First-principles data

CdSn2CuO4 [Pmm2], at 6 GPa
functional: PBE+D3(BJ)
density of states within about 0.2 eV of the Fermi level: 0.480 states/eV per atom

SnSi5C6 [P3m1]
functional: HSE06@PBE
computed smallest direct gap: 3.386 eV